Calculated properties

Compound & Symmetry & System & Theory & Remark & Work function [eV] \\
\hline
AuZn2Ga & - & (110) film, about 7 Å thick, with Ag for the outermost Au & WC & - & 4.42 \\
AuCu₈(1 0 1) surface & I4/mmm & 9.9 Å thick film & r2SCAN+SOC & - & 4.47 \\
Mn₃Co₂(0 0 1) surface & C2/c & 8.7 Å thick film & LDA & doubtful & 4.30 \\
Ca2Ir2In & P4/mbm & (100) surface, 6.9 Å film & PBEsol & - & 3.08 \\
Hf₃RuPd₂(1 1 0) surface & P4/mmm & 4.5 Å thick film & r2SCAN+SOC & - & 3.83 \\
RuPt5Pd4 & P4/mmm & (110) surface, 7.7 Å film & r2SCAN & - & 5.32 \\
CoPtNiSi₃(112̄0) surface & R3m & 7.4 Å thick film & HSE06 & doubtful: the cells may differ in a second way, such as a distortion that only some of them made, so their differences needn't come from the stated change & 4.91 \\
Sr₂Pd₂Bi₃(1 0 0) surface & C2/m & 10.6 Å thick film & v2-sregTM & - & 3.20 \\
BaAuGa₂ & - & (112̄0) thin film, thickness: approx. 9 Å, indexing: ordered cell, substitution: Al for outermost Ga & PBEsol & - & 3.35 \\
MgY5Sc4 & P4/mmm & (101) surface, 10.2 Å film & HSE06 & - & 3.23 \\
Co₄NiCu(112̄0) surface & P3m1 & 6.1 Å thick film & r2SCAN & - & 4.45 \\
Ni₃Cu₂(101̄1) surface & R3̄m & 4.3 Å thick film & optB88-vdW & - & 4.77 \\
NbRh₂Al₃(1 1 0) surface & P4/mmm & 8.3 Å thick film & MS-PBEl & - & 4.45 \\
BaIrSnGe & P4/nmm & (100) surface, 4.2 Å film & r2SCAN+D3(BJ) & - & 3.96 \\
CoPt₂Ni₂(112̄0) surface & R3m & 9.2 Å thick film & PBEsol & - & 4.87 \\
MgPt₂Al(1 0 0) surface & I4/mmm & 8.2 Å thick film & LDA & - & 4.72 \\